Calculations on Cu2NiMnO6 in R3 with derived from r2SCAN+U and from harmonic phonons (PBEsol) yield a harmonic volumetric specific heat at 298 K calculated with PBEsol of 3.42 MJ/(m³·K).
With derived from r2SCAN+U and from harmonic phonons (PBEsol), we obtain for Li2FeIO6 in R-3, No. 148 a harmonic volumetric specific heat at 298 K calculated with PBEsol of 3.19 MJ/(m³·K).